Simulation summary

Compound, Space group, System, Method, Atomic volume [Å^3/atom]
Pt4GeSn, P-6m2, -, GGA-PBEsol, 16
Zn3S2Se, "P3m1, trigonal", +2.4% biaxial strain in the (0001) plane, MACE-MPA-0 (machine-learned potential), 22